First-principles data

compound & symmetry & method & calculated band gap including spin-orbit coupling [eV] \\
\hline
Sc$_{2}$NiOs$_{3}$ & R$\bar{3}$m & r2SCAN & 0.00 \\
Cu$_{2}$MgTe$_{3}$ & P2$_{1}$/m & HSE06 & 0.00 \\
Sn$_{5}$Se$_{4}$S & I4/mmm & HSE06 & 0.18 \\
WPt$_{3}$ & Pmmn & r2SCAN & 0.00 \\
Hf$_{3}$CrB$_{7}$ & Cmcm & r2SCAN & 0.00 \\
Co$_{2}$PdTe$_{4}$ & Fd$\bar{3}$m & HSE06 & 0.00 \\
CsCuMn$_{2}$I$_{8}$ & P$\bar{3}$ & r²SCAN+U+rVV10 & 0.00 \\
Ca12AuZn6 & Im-3 & r2SCAN & 0.00 \\
K$_{4}$PbU$_{3}$O$_{12}$ & Im$\bar{3}$m & HSE06 & 2.92 \\
Ir$_{3}$Ga & Imm2 & r2SCAN & 0.00 \\
MnPt$_{3}$Cu & Cmcm & r2SCAN & 0.00 \\
BiPa$_{3}$S$_{8}$ & R$\bar{3}$m & r²SCAN+rVV10 & 0.00 \\